Calculated properties

HSE06-D3//r²SCAN+rVV10 predicts that atomic F adsorbed on α-cristobalite SiO2(101) with 4.9 NH2 per nm² (0.61 adsorbates per nm²) (remark: not checked against measurements; the surface is metastable, as it has a lower form; at best metastable, as a reacted form is lower in r2SCAN+rVV10) has an adsorption energy (negative if bound) of -1.43 eV and an adsorption energy (against half a free F2 molecule) of -0.66 eV.
vdW-DF2 predicts that AlMe2Cl adsorbed on bare Cu(100) (coverage 0.99 per nm², intact) (remark: the same calculation in r2SCAN+rVV10 missed its lab check; counts from the monomer, though the vapour can be largely dimers) has an adsorption energy (negative if bound) of -0.63 eV.
RPBE//rev-vdW-DF2 predicts that CH3Cl adsorbed on Rh(111) (remark: the same calculation in rev-vdW-DF2 missed its lab check) has an adsorption energy (negative if bound) of 0.07 eV and a formation energy (against CH4(g), HCl(g) and H2(g)) of 1.01 eV.
rev-vdW-DF2 gives H2S adsorbed on bare Mo(110) (coverage 0.89 per nm², intact) (remark: the same calculation in r2SCAN+rVV10 missed its lab check; at best metastable, as a reacted form is lower in r2SCAN+rVV10) an adsorption energy (negative if bound) of -1.22 eV.
HSE06-D3//r²SCAN+rVV10 gives InMe3 adsorbed on hydroxylated wurtzite ZnO(0001), with 5.6 bridging OH per nm² (non-dissociative adsorption, θ = 0.92 nm⁻²) (remark: not checked against measurements; the slab has an unscreened polarization field; at best metastable, as a reacted form is lower in r2SCAN+rVV10; a bond of the surface opens) an adsorption energy (negative if bound) of -1.56 eV.
vdW-DF2 gives CF adsorbed on Ru(0001)-(2×2)-O with 0.25 ML O in hcp hollows (non-dissociative adsorption, θ = 0.99 nm⁻²) (remark: not checked against measurements; at best metastable, as a reacted form is lower in r2SCAN+rVV10) an adsorption energy (negative if bound) of -3.97 eV.
RPBE-D3//r²SCAN+rVV10 predicts that AlEt3 adsorbed on Si(100)-(2×1), with one Cl on each dimer atom (coverage 0.85 per nm², intact) (remark: not checked against measurements; counts from the monomer, though the vapour can be largely dimers; at best metastable, as a reacted form is lower in r2SCAN+rVV10) has an adsorption energy (negative if bound) of -0.47 eV.
rev-vdW-DF2//r²SCAN+rVV10 gives H<sub>2</sub>Se bound to hydroxylated monoclinic HfO<sub>2</sub>(-111), areal OH densities: terminal 2.3/nm², bridging 2.3/nm² (non-dissociative adsorption, θ = 0.76 nm⁻²) (remark: not checked against measurements; at best metastable, as a reacted form is lower in r2SCAN+rVV10) an adsorption energy (negative if bound) of -0.63 eV.
rev-vdW-DF2//r²SCAN+rVV10 predicts that MeCHO adsorbed on hydroxylated α-Al2O3(0001), with 15.3 bridging OH per nm² (non-dissociative adsorption, θ = 0.73 nm⁻²) (remark: not checked against measurements) has an adsorption energy (negative if bound) of -0.50 eV.
RPBE-D3//r²SCAN+rVV10 gives HNMe2 adsorbed on amorphous Si3N4 with 4.3 NH2 and 4.3 NH per nm² (non-dissociative adsorption, θ = 0.86 nm⁻²) (remark: not checked against measurements; one small patch, and a learned potential made the glass; the surface is metastable, as it has a lower form) an adsorption energy (negative if bound) of -0.75 eV.
r²SCAN+rVV10 gives Al(NMe2)3 adsorbed on hydroxylated monoclinic ZrO2(-111), with 4.5 bridging OH per nm² (non-dissociative adsorption, θ = 0.75 nm⁻²) (remark: not checked against measurements; counts from the monomer, though the vapour can be largely dimers; a bond of the surface opens) an adsorption energy (negative if bound) of -3.43 eV.
vdW-DF2 gives (2,4-dimethylpentadienyl)(ethylcyclopentadienyl)ruthenium adsorbed on TiN(111), with a full layer of NH in the places of the next N (coverage 1.08 per nm², intact) (remark: not checked against measurements; an idealized termination) an adsorption energy (negative if bound) of -0.83 eV.
rev-vdW-DF2//r²SCAN+rVV10 predicts that adsorbed TiCl<sub>4</sub> on clean anatase-TiO<sub>2</sub>(101) (non-dissociative adsorption, θ = 0.86 nm⁻²) (remark: not checked against measurements) has an adsorption energy (negative if bound) of -1.30 eV.
r²SCAN+rVV10//rev-vdW-DF2 gives CH<sub>2</sub>F<sub>2</sub> on Ir(211) (remark: the same calculation in rev-vdW-DF2 missed its lab check) an adsorption energy (negative if bound) of -0.41 eV and a formation energy (against HF(g), CH4(g) and H2(g)) of 1.41 eV.
optB88-vdW//rev-vdW-DF2 gives CH<sub>3</sub>CH<sub>2</sub>CH<sub>3</sub> on Co(0001) (remark: the same calculation in rev-vdW-DF2 missed its lab check) an adsorption energy (negative if bound) of -0.42 eV and a formation energy (against CH4(g) and H2(g)) of 0.91 eV.
r²SCAN+rVV10//rev-vdW-DF2 gives SiH<sub>2</sub>Cl<sub>2</sub>* on Si-terminated NiSi<sub>2</sub>(111) (remark: the same calculation in rev-vdW-DF2 missed its lab check) an adsorption energy (negative if bound) of -0.37 eV and a formation energy (against HCl(g), SiH4(g) and H2(g)) of -2.03 eV.